Crystal  Space group  System  Functional  Remark  Surface energy σ [J/m^2]
HgMg₅Si (113) surface  #123  -  DFT (r2SCAN)  -  0.74
half-Heusler NiScSb (111) surface  #216  no spin  DFT (r2SCAN)  may be polar  1.75
GaIn₃O₆ (0001) surface  #146  -  DFT (r2SCAN)  -  1.27
AlInAg₂Te₄ (101) surface  #17  -  DFT (r2SCAN)  -  0.31
LiAgHg2CdTe4  P-42m  (110) surface  r2SCAN+rVV10  perhaps lowered by a distortion  0.35
Sc2WO6  P42/mnm  (110) surface  DFT (r2SCAN)  -  0.94
Ti₂AlAsO₈ (110) surface  #122  -  DFT (r2SCAN)  -  0.92
VTiZn₃N₅ (101) surface  #4  -  DFT (r2SCAN)  -  1.38
Sr2RhCd  P21/m  (10-1) surface  DFT (r2SCAN)  -  0.35
InY₃Te₂ (103) surface  #71  -  r2SCAN+rVV10  -  0.76
SnBa₂SbN (01-15) surface  #160  -  r2SCAN+rVV10  may be polar  0.52
SbTe4  P21/m  (201) surface  r2SCAN+rVV10  -  0.30